DFT results

| Formula | Symmetry | Functional | Remark | Result |
|---|---|---|---|---|
| SrSnSe$_3$ | Pnma | r2SCAN+rVV10 | - | first moment of the normalized strontium partial phonon density of states 101 cm^-1; first moment of the normalized tin partial phonon density of states 126 cm^-1; first moment of the normalized selenium partial phonon density of states 133 cm^-1 |
| Ba$_4$AgSb$_3$O$_{12}$ | Im$\bar{3}$m | r2SCAN | without LO-TO splitting | top zone-centre optical mode 737 cm^-1 |